DFT results

Formula; Symmetry; System; Theory; Result
CuGe3Si; No. 164; -; SCAN; average volume per atom 19.7 Å^3/atom
LiCu2O3; Cc; -; DFT-r2SCAN; ΔH_f -1.09 eV per atom
TlFeO3; No. 62; (140) surface; r²SCAN+U; specific surface energy 1.10 J m-2
NbMoO4; No. 18; -; r²SCAN+U; "theoretical Kane energy E_P of the lowest direct interband transition 0.03 eV; theoretical energy of the absorption threshold above the fundamental gap 0.28 eV; birefringence Δn at 589 nm 0.140; refractive index at a wavelength of 589 nm 2.98"
SrPbHf2O6; No. 31; -; DFT-r2SCAN; "G 85 GPa; elastic modulus 215 GPa"
TlCu2SbS4; No. 40; -; DFT-HSE06; theoretical E_gap 1.64 eV
Cu2AuVSe4; No. 144; temperature: 600, bands: hse06, carriers: holes, doping: 19; strained cells' stresses (r²SCAN); longitudinal elastic constant c_l (input to AMSET) 63 GPa
Al2Si2O7; No. 14; -; DFT-HSE06; theoretical E_g (direct) 7.12 eV